Calculated properties

Formula, Symmetry, System, Method, Remark, Result
Ga2AlBN4, Pmm2, -, HSE06@PBE, -, calculated lowest direct band-gap energy E_dir 3.776 eV
NbTi3O8, C2/m, biaxially strained by +1.5% in the (001) plane, revPBE, -, magnetic moment 0.03 μ_B/atom
Sn2SiGeSe8, -, "atomically thin sheet, ε_biax = +2.4% in plane", HSE06, -, calculated E_g 0.79 eV
TiWO5, Amm2, -, LDA, -, mean density of states in a window of roughly ±0.2 eV centred on E_F 0.093 states/eV per atom
LiAsSe2, C2/m, -, PBE, -, m_h* (harmonic average over directions) 0.360 m_e
ScRuP, P-62m, -, LDA, -, mean density of states in a window of roughly ±0.2 eV centred on E_F 0.334 states/eV per atom
In4C3, R-3m, -, PBEsol, -, calculated density 7.025 g cm⁻³; mean NN distance 2.224 Å; lattice parameter a 3.730 Å; c 29.16 Å; first-shell ⟨d⟩ at the In site 2.295 Å
Ga4AlP5, R3m, -, PET-OMat-S+D3(BJ) (machine-learned potential), without LO-TO splitting, maximum zone-center phonon frequency (no LO-TO splitting) 458 1/cm
HfMo2N3, C2/m, +0.8% strain applied along the [010] axis, r2SCAN, -, volume 10.7 Å³/atom
δ′-LiAl3, -, -, PBEsol, without LO-TO splitting, maximum zone-center phonon frequency (no LO-TO splitting) 368 1/cm
TaW6Mo, P2/m, biaxially strained by -2% in the (001) plane, PET-OMAD-S (machine-learned potential), -, volume 15.6 Å³/atom
half-Heusler MnPtSn, F-43m, external pressure of 6 GPa, MACE-MPA-0 (machine-learned potential), without LO-TO splitting, maximum zone-center phonon frequency (no LO-TO splitting) 172 1/cm